Computed values

Task: estimate the vdW-DF2 result for Cr(CO)$_6$ on Ru(0001) precovered with 0.25 ML O in hcp sites, (2×2) cell (0.99 intact molecules per nm²) (remark: at best metastable, as a reacted form is lower in r2SCAN+rVV10).
Answer: minimum C-Ru distance between adsorbate C and surface Ru 2.31 Å